{"formula": "2H-molybdenum ditelluride", "sg": "P6_3/mmc", "case": "biaxially strained by -3% in the (0001) plane", "xc": "BEEF-vdW", "strain energy E_s [meV per atom]": 22.07, "direction-averaged in-plane stress σ_ip (positive for tension) [GPa]": -4.511}
{"formula": "Sb2Se2Te", "sg": "R-3m", "case": "+3% shear deformation between [11-20] and [0001]", "xc": "r2SCAN+D3(BJ)", "strain energy E_s [meV per atom]": 1.746, "stress in shear [GPa]": 0.638}
{"formula": "MgZn3O4", "sg": "I-42m", "case": "+0.5% uniaxial strain along [100]", "xc": "PET-OMat-S+D3(BJ) (machine-learned potential)", "strain energy E_s [meV per atom]": 0.071, "applied uniaxial stress (σ > 0 for tension) [GPa]": 0.340}
{"formula": "HfSnSiGeO7", "sg": "P1", "case": "ε = -3.6% along [001], all other strain components zero", "xc": "PBEsol", "strain energy E_s [meV per atom]": 7.726, "applied uniaxial stress (σ > 0 for tension) [GPa]": -5.268}